When GdRhSb (Pnma) is calculated with r2SCAN meta-GGA, the bulk modulus is 116 GPa.